Computed values

6H silicon carbide (10$\bar{1}$0)/hexagonal aluminum nitride (10$\bar{1}$0) stack by r²SCAN+rVV10 -> work of interfacial separation 4.45 J/m2, shortest nearest-neighbor distance across the interface 1.76 angstrom, dipole-induced potential shift at the interface 1.85 eV
cubic RbHgF$_3$ (110)/tetragonal copper gallium diselenide (110) stack by r²SCAN+rVV10 -> work of interfacial separation 0.952 J/m2, shortest nearest-neighbor distance across the interface 1.82 angstrom, dipole-induced potential shift at the interface 0.136 eV
cubic rhodium silicide (100)/orthorhombic germanium selenide (100) stack by r²SCAN+rVV10 (remark: this method failed a lab check: work of separation) -> work of interfacial separation 0.998 J/m2
cubic YPd$_3$ (111)/cubic ScPd$_3$ (111) stack by r²SCAN+rVV10 -> work of interfacial separation 3.71 J/m2, shortest nearest-neighbor distance across the interface 2.81 angstrom, Φ(YPd$_3$) − Φ(ScPd$_3$) -0.381 eV
cubic lead sulfide (110)/rhombohedral lanthanum aluminate (11$\bar{2}$0) stack by r²SCAN+rVV10 -> work of interfacial separation 0.759 J/m2, shortest nearest-neighbor distance across the interface 2.34 angstrom, dipole-induced potential shift at the interface -0.469 eV
trigonal hafnium disulfide (0001)/rhombohedral La$_4$Ti$_3$O$_{12}$ (0001) stack by r²SCAN+rVV10 -> work of interfacial separation 0.389 J/m2, shortest nearest-neighbor distance across the interface 3.14 angstrom, dipole-induced potential shift at the interface 0.300 eV
tetragonal MnGa (101)/rhombohedral La$_4$Ti$_3$O$_{12}$ (01$\bar{1}$2) stack by r²SCAN+rVV10 (remark: this method failed a lab check: work of separation) -> work of interfacial separation 1.10 J/m2
hexagonal cadmium selenide (10$\bar{1}$0)/tetragonal barium orthostannate (001) stack by r²SCAN+rVV10 -> work of interfacial separation 0.574 J/m2, shortest nearest-neighbor distance across the interface 2.22 angstrom, dipole-induced potential shift at the interface 2.58 eV
monoclinic lanthanum disilicate (011)/cubic strontium titanate (110) stack by r²SCAN+rVV10 -> work of interfacial separation 0.880 J/m2, shortest nearest-neighbor distance across the interface 2.39 angstrom, dipole-induced potential shift at the interface -0.210 eV
I4/mcm W5Si3(110) on Pbam Bi2Al4O9(010) by r²SCAN+rVV10 (remark: this method failed a lab check: work of separation) -> work of interfacial separation 1.52 J/m2
cubic aluminum arsenide (110)/rhombohedral SrZrN$_2$ (10$\bar{1}$4) stack by r²SCAN+rVV10 -> work of interfacial separation 0.980 J/m2, shortest nearest-neighbor distance across the interface 1.89 angstrom, dipole-induced potential shift at the interface 2.60 eV
cubic strontium titanate (100)/cubic gallium arsenide (100) stack, fit 2 by r²SCAN+rVV10 -> work of interfacial separation 1.32 J/m2, shortest nearest-neighbor distance across the interface 1.87 angstrom, dipole-induced potential shift at the interface -0.426 eV